DFT-PBEsol run on CsZn2Al2 (I4/mmm) finished: N(E) within ~0.2 eV of EF = 0.606 states/eV per atom
DFT-PBE run on HfTi₃ (Imm2, No. 44), uniaxially strained by +2.4% along [100], zero transverse strain finished: N(E) within ~0.2 eV of EF = 1.102 states/eV per atom, average vF = 2.582 10⁵ m/s
r2SCAN+rVV10 run on Mn₂Fe₂PtNi₅ (P4mm, No. 99), -1% [001] uniaxial strain finished: N(E) within ~0.2 eV of EF = 0.729 states/eV per atom, degree of spin polarisation around EF = -60.63 %, maximum spin magnetic moment on a single atom = 3.662 Bohr magnetons
DFT-PBE run on manganese nickel nitride (Mn₃NiN) (Pm3̄m, No. 221), uniaxially strained by +1.5% along [001], zero transverse strain finished: N(E) within ~0.2 eV of EF = 0.920 states/eV per atom, degree of spin polarisation around EF = -9.86 %, maximum spin magnetic moment on a single atom = 2.448 Bohr magnetons
DFT-r2SCAN run on ZrMoH (Amm2, No. 38) finished: N(E) within ~0.2 eV of EF = 0.576 states/eV per atom, average vF = 5.286 10⁵ m/s
DFT-PBE run on NbMo₂Se₄ (C2/m, No. 12), uniaxially strained by +3% along [001], zero transverse strain finished: N(E) within ~0.2 eV of EF = 0.591 states/eV per atom, strain-induced change in total energy = 7.814 meV/atom, uniaxial tensile stress (negative in compression) = 4.190 GPa
DFT-r2SCAN run on Ba₂NiCrO₆ (P4/mmm, No. 123) finished: N(E) within ~0.2 eV of EF = 0.403 states/eV per atom, degree of spin polarisation around EF = 69.12 %, maximum spin magnetic moment on a single atom = 1.212 Bohr magnetons
TPSS run on W3Mo (P2/m), +0.75% uniaxial strain along [100] finished: N(E) within ~0.2 eV of EF = 0.478 states/eV per atom
DFT-PBE run on AlV₃O₆ (Pm, No. 6) finished: N(E) within ~0.2 eV of EF = 0.487 states/eV per atom, degree of spin polarisation around EF = 67.19 %, maximum spin magnetic moment on a single atom = 2.115 Bohr magnetons
rev-vdW-DF2 run on FeNbTe₄ (P2/m, No. 10), 3 GPa finished: N(E) within ~0.2 eV of EF = 0.572 states/eV per atom, degree of spin polarisation around EF = -11.86 %, maximum spin magnetic moment on a single atom = 0.639 Bohr magnetons
AM05 run on Hf4Ta3 (Imm2), at 12 GPa finished: N(E) within ~0.2 eV of EF = 1.169 states/eV per atom
PBE+D3(BJ) run on HfSSe (P-6m2) (remark: doubtful) finished: N(E) within ~0.2 eV of EF = 0.148 states/eV per atom